DFT results

According to HISS, substitutional Tc on the Hf site in monoclinic hafnia (space group P21/c, No. 14) (total spin moment of 0 μB in the -3 charge state and 1 μB in the -4 charge state, with a metastable structure in the -3 charge state) (remark: one charge is never the lowest (negative U); a lower electronic state was found; the host also self-traps holes; such values missed their lab check) has an Eem^vert (h⁺ capture, initial q = -4) of 3.60 eV and an E_abs for hole photoemission to the valence band from q = -3 (vertical) of 5.70 eV.